| formula | symmetry | theory | remark | formation energy [eV/atom] |
|---|---|---|---|---|
| monoclinic Sr<sub>2</sub>ZnGeN | No. 11 | rev-vdW-DF2 | doubtful: it includes the strain energy of another functional's geometry | -0.63 |
| hexagonal PtTe | No. 194 | MACE-MPA-0 (machine-learned potential) | - | -0.25 |
| trigonal Ta<sub>2</sub>WS<sub>4</sub>Te<sub>2</sub> | No. 156 | r2SCAN+D3(BJ) | - | -0.84 |
| RbKCdTe | F-43m | LDA | - | -0.57 |
| orthorhombic V<sub>11</sub>Cu | No. 71 | HSE06 | doubtful: it includes the strain energy of another functional's geometry | 0.01 |
| tetragonal Ti<sub>2</sub>CoCu | No. 139 | r2SCAN | doubtful | -0.08 |
| tetragonal YRh<sub>2</sub>GaPb | No. 129 | HSE06 | doubtful: it relaxed to a cell whose proportions differ from the given one's by over 8% | -0.70 |
| orthorhombic BaRhCoSnSi | No. 44 | PBEsol | - | -0.54 |
| orthorhombic Sr<sub>2</sub>LiAuP<sub>2</sub> | No. 25 | r2SCAN+SOC | doubtful: it includes the strain energy of another functional's geometry | -1.05 |
| CsRbSnI6 | P42/mmc | PBEsol | - | -1.12 |
| trigonal TiSnPt<sub>3</sub>Se<sub>10</sub> | No. 156 | r2SCAN | doubtful: it includes the strain energy of another functional's geometry | -0.60 |
| TaAu6Ag | C2/m | r2SCAN | - | -0.03 |
| orthorhombic BaCu<sub>2</sub>O<sub>3</sub> | No. 65 | HSE06 | doubtful: it includes the strain energy of another functional's geometry | -1.25 |
| IrRuRh4Ni2Al8 | No. 44 | optB86b-vdW | doubtful: it includes the strain energy of another functional's geometry | -0.89 |
| triclinic Ag<sub>2</sub>HgBr<sub>2</sub>I<sub>2</sub> | No. 1 | LDA | - | -0.54 |
| orthorhombic ordered GaSb<sub>0.5</sub>PAs<sub>0.5</sub> | No. 25 | PET-MAD-S 1.6 (machine-learned potential) | - | -0.04 |
| cubic TiPdNiGa | No. 216 | HSE06 | doubtful: it includes the strain energy of another functional's geometry | -0.65 |
| orthorhombic PbCd<sub>4</sub>S<sub>3</sub>Se<sub>2</sub> | No. 44 | PBEsol | - | -0.53 |
| orthorhombic Mn<sub>2</sub>FeCo | No. 44 | LDA | - | 0.12 |
| monoclinic WTi<sub>2</sub>O<sub>6</sub> | No. 5 | r2SCAN | doubtful: it includes the strain energy of another functional's geometry | -2.60 |
| tetragonal K<sub>2</sub>SeF<sub>2</sub>Cl<sub>4</sub> | No. 139 | SevenNet-l3i5 (machine-learned potential) | - | -1.50 |
| tetragonal Mn<sub>2</sub>Co<sub>5</sub>Pt | No. 99 | vdW-DF2 | - | 0.00 |
| monoclinic ordered CuGaSe<sub>0.5</sub>Te<sub>1.5</sub> | No. 8 | PET-MAD-S 1.6 (machine-learned potential) | - | -0.38 |
| cubic NiRu<sub>7</sub> | No. 225 | PBEsol | - | 0.16 |